DFT results

Calculations on In₂Ag₈Mg (C2/m) with DFT (PBEsol) yield a formation energy of -0.10 eV per atom.
Calculations on TiNi5 (F-43m) with OFR2 yield a formation energy of -0.24 eV per atom.
Calculations on Rh₅ScMg₄ (P4/mmm) with DFT (r2SCAN) yield a formation energy of -0.61 eV per atom.
With DFT (r2SCAN), we obtain for Zr₂Hf₂SO₅ (P1) a formation energy of -2.93 eV per atom.
With DFT-LDA, we obtain for ordered Ti₂Ge₀.₅Si₀.₅ (P4/mcc) (remark: doubtful: it includes the strain energy of another functional's geometry) a formation energy of -0.66 eV per atom.
With DFT (PBEsol), we obtain for Al₃Fe₅B₂ (P4/mbm) a formation energy of -0.36 eV per atom.
With r2SCAN+D4, we obtain for CeH₂P₂O₆ (P-3m1) a formation energy of -2.28 eV per atom.
Calculations on Pt₃SrSi₂ (P6/mmm) with hybrid DFT (HSE06) yield a formation energy of -0.95 eV per atom.
With SevenNet-0 (machine-learned potential), we obtain for Zn₂IrSr (R-3m) a formation energy of -0.30 eV per atom.
With DFT (PBEsol), we obtain for TiHfSi (P4/nmm) a formation energy of -0.79 eV per atom.
With DFT (PBEsol), we obtain for SrCaSO (I41md) a formation energy of -2.41 eV per atom.
Calculations on Ti4Co5Ag (P4/mmm) with BEEF-vdW (remark: doubtful: it includes the strain energy of another functional's geometry) yield a formation energy of -0.24 eV per atom.
Calculations on V₆PdPtSi₂Ge₂ (Pm) with SCAN (remark: doubtful: it includes the strain energy of another functional's geometry) yield a formation energy of -0.42 eV per atom.
Calculations on GaCo₆Nb₄Ge (P-6m2) with DFT (PBEsol) yield a formation energy of -0.35 eV per atom.
Calculations on SnGa₄Sb₂Te (Fmm2) with DFT-LDA (remark: doubtful: it includes the strain energy of another functional's geometry) yield a formation energy of -0.11 eV per atom.
Calculations on Ag₂AuBa₄ (C2/m) with r2SCAN+SOC (remark: doubtful: it includes the strain energy of another functional's geometry) yield a formation energy of -0.37 eV per atom.
With revTPSS, we obtain for WInO4 (C2/m) (remark: doubtful: it includes the strain energy of another functional's geometry) a formation energy of -1.76 eV per atom.
With rev-vdW-DF2, we obtain for Pd4Se3S5 (P3m1) (remark: doubtful: it includes the strain energy of another functional's geometry) a formation energy of -0.32 eV per atom.
Calculations on Au₂AgNi₉C₃ (P-3m1) with DFT (r2SCAN) (remark: doubtful) yield a formation energy of 0.09 eV per atom.
Calculations on ordered Hf₀.₂₅Zr₀.₇₅MoSi (Pm) with r2SCAN+SOC (remark: doubtful: it includes the strain energy of another functional's geometry) yield a formation energy of -0.76 eV per atom.
Calculations on Al₃Au₃SeS₅ (Cm) with hybrid DFT (HSE06) yield a formation energy of -0.81 eV per atom.
Calculations on Ti₃HfN (Amm2) with optB86b-vdW (remark: doubtful: it includes the strain energy of another functional's geometry) yield a formation energy of -0.80 eV per atom.
Calculations on Mo₂W₃Ta₂ (R-3m) with r2SCAN+SOC yield a formation energy of -0.13 eV per atom.
With DFT (PBEsol), we obtain for Ti6Ru4CuRh (I4/mmm) a formation energy of -0.64 eV per atom.